Simulation summary

r2SCAN+rVV10 predicts that Pca2₁ HfO₂ with Sr on 3.12% and Mo on 3.12% of the cation sites (stress-free, one quasi-random Hf30SrMoO64 cell, uniform polarization reversal with the polar and spacer layers swapping roles) (remark: another path to the same state is lower) has a volume per cation site (at the transition state) of 35.39 Å³ and a computed band gap (at the transition state) of 2.6 eV.